Calculated properties

Compound, Symmetry, Method, Enthalpy of formation [eV/atom]
Ba3Ir, #62, r²SCAN, -0.14
MgCr2S4, #12, r²SCAN, -1.23
Ba2PrOsO6, #12, r²SCAN, -2.64
LaHg2, #191, r²SCAN, -0.59